DFT results

With LDA, we obtain for orthorhombic ScPdGa [Cmcm, No. 63] an E_f of -0.84 eV atom⁻¹.

With r2SCAN, we obtain for Rb4SnP2 [R-3m] an E_f of -0.22 eV atom⁻¹.

With HSE06, we obtain for hexagonal Cu3Zn [P-6m2, No. 187] an E_f of -0.03 eV atom⁻¹. Experimentally, Cu3Zn (phase not stated) has a formation enthalpy of -30.1 kJ/mol (298 K).

With MACE-MPA-0 (machine-learned potential), we obtain for Ta3Cr [Immm] an E_f of 0.02 eV atom⁻¹.

Calculations on tetragonal Sc2NbZn [P4/mmm, No. 123] with optB86b-vdW (remark: doubtful: it includes the strain energy of another functional's geometry) yield an E_f of -0.12 eV atom⁻¹.

With PBEsol, we obtain for cubic NbRhCo4 [F-43m, No. 216] an E_f of -0.16 eV atom⁻¹.

Calculations on Mo2SSe2Te [R3m] with LDA (remark: doubtful: it includes the strain energy of another functional's geometry) yield an E_f of -0.67 eV atom⁻¹.

Calculations on hexagonal ordered BaAg4Zn0.5Hg0.5 [P-6m2, No. 187] with HSE06 yield an E_f of -0.19 eV atom⁻¹.

With LDA, we obtain for rhombohedral Hf2PS2 [R-3m, No. 166] an E_f of -1.56 eV atom⁻¹.

With r2SCAN, we obtain for tetragonal Ba2GaO4 [I4/mmm, No. 139] an E_f of -2.36 eV atom⁻¹.

Calculations on monoclinic ordered In0.25Al0.75P0.5Sb0.5 [Cm, No. 8] with r2SCAN yield an E_f of -0.41 eV atom⁻¹.

With PBEsol, we obtain for tetragonal CrCoPt2 [P4/mmm, No. 123] (remark: doubtful) an E_f of -0.17 eV atom⁻¹.

With r2SCAN, we obtain for tetragonal Ac4Se3SBr4 [I-42m, No. 121] an E_f of -2.45 eV atom⁻¹.

Calculations on BaZn2AlGe [Imm2] with MS2 yield an E_f of -0.35 eV atom⁻¹.

With PET-OMAD-S (machine-learned potential), we obtain for trigonal Ti2NbAl3 [P-3m1, No. 164] an E_f of -0.27 eV atom⁻¹.

Calculations on tetragonal ScZrSi2Sb2 [P4mm, No. 99] with PBEsol yield an E_f of -0.62 eV atom⁻¹.